Calculated properties

[harmonic transition-state theory on rev-vdW-DF2] surface reaction N(CH3)2(ads) + N2H4(ads) → HN(CH3)2(ads) + NH2NH(ads) on Mo(321) (remark: this method missed its lab check on barriers; a much lower path may exist): log10 of the forward rate constant in s⁻¹ (200 °C, per site at unit coverages) = 1.6, log10 of the forward rate constant in s⁻¹ (300 °C, per site at unit coverages) = 3.4, log10 of the forward rate constant in s⁻¹ (400 °C, per site at unit coverages) = 4.8, log10 of the backward rate constant in s⁻¹ (300 °C, per site at unit coverages) = 4.3
[harmonic transition-state theory on RPBE//rev-vdW-DF2] decomposition of adsorbed CH3C(C)C to adsorbed CH3CC and adsorbed atomic carbon on the Rh(111) surface: log10 of the forward rate constant in s⁻¹ (200 °C) = 2.4, log10 of the forward rate constant in s⁻¹ (300 °C) = 4.4, log10 of the forward rate constant in s⁻¹ (400 °C) = 5.8, log10 of the backward rate constant in s⁻¹ (300 °C, per site at unit coverages) = 4.6